Calculated properties

1. potassium yttrium copper sulfide (KY2CuS4) (Cmcm), (100) surface plane, KY2CuS4 termination above KY2CuS4: r²SCAN E_surf 0.86 J/m2